Computed values

amorphous indium gallium oxide with an atomic In:Ga ratio of 1:2, O atom (bonded to 2 In and 2 Ga; 3.32 Å from the defect) at interstitial H (charge +1; as a hydroxyl; nearest metals Ga at 2.3 Å, In at 2.7 Å, Ga at 3.1 Å, In at 3.3 Å and Ga at 3.3 Å) by DFT-r2SCAN (remark: such values missed their lab check; a learned potential made the glass) -> quadrupole coupling C_Q of ¹⁷O 1.52 MHz, field-gradient asymmetry η 0.60